Simulation summary

r2SCAN+rVV10 predicts that La$_{3}$CoBi (I4/mcm) has a colour CIELAB (L*) of 72, a colour CIELAB (a*) of -2, a colour CIELAB (b*) of -2 and a colour CIELAB (C*) of 3.
DFT (r2SCAN) predicts that Y$_{3}$ZnAl$_{2}$ (P$\bar{3}$m1) has a colour CIELAB (L*) of 81, a colour CIELAB (a*) of 0.00, a colour CIELAB (b*) of 1 and a colour CIELAB (C*) of 1.
DFT (r2SCAN) predicts that PdAuAl$_{4}$ (P4/mmm) has a colour CIELAB (L*) of 89, a colour CIELAB (a*) of -2, a colour CIELAB (b*) of 60 and a colour CIELAB (C*) of 60.
DFT (r2SCAN) predicts that Ba$_{2}$NiRh$_{3}$Sn$_{4}$ (P$\bar{4}$m2) has a colour CIELAB (L*) of 79, a colour CIELAB (a*) of 0.00, a colour CIELAB (b*) of 10 and a colour CIELAB (C*) of 10.
DFT (r2SCAN) gives NiZn$_{2}$ (Cmcm) a colour CIELAB (L*) of 75, a colour CIELAB (a*) of 6, a colour CIELAB (b*) of 5 and a colour CIELAB (C*) of 7.
DFT (r2SCAN) predicts that Sc$_{4}$AlSnN (Cmcm) has a colour CIELAB (L*) of 73, a colour CIELAB (a*) of 0.00, a colour CIELAB (b*) of 1 and a colour CIELAB (C*) of 1.
DFT (r2SCAN) predicts that SrRhPdSi$_{2}$ (I$\bar{4}$m2) has a colour CIELAB (L*) of 74, a colour CIELAB (a*) of 0.00, a colour CIELAB (b*) of 14 and a colour CIELAB (C*) of 14.
DFT (r2SCAN) predicts that BaPd (Cmcm) has a colour CIELAB (L*) of 71, a colour CIELAB (a*) of 0.00, a colour CIELAB (b*) of 4 and a colour CIELAB (C*) of 4.
DFT (r2SCAN) gives Ti$_{2}$WRh$_{9}$ (P4/mmm) a colour CIELAB (L*) of 85, a colour CIELAB (a*) of 2, a colour CIELAB (b*) of -5 and a colour CIELAB (C*) of 5.
DFT (r2SCAN) gives Sc$_{3}$Mg$_{4}$Al (Immm) a colour CIELAB (L*) of 85, a colour CIELAB (a*) of -2, a colour CIELAB (b*) of 7 and a colour CIELAB (C*) of 7.
DFT (r2SCAN) predicts that VRu$_{2}$Zn (Cmcm) has a colour CIELAB (L*) of 85, a colour CIELAB (a*) of 0.00, a colour CIELAB (b*) of -1 and a colour CIELAB (C*) of 1.
DFT (r2SCAN) gives La$_{2}$NiAu$_{2}$ (C2/m) a colour CIELAB (L*) of 78, a colour CIELAB (a*) of 2, a colour CIELAB (b*) of 2 and a colour CIELAB (C*) of 2.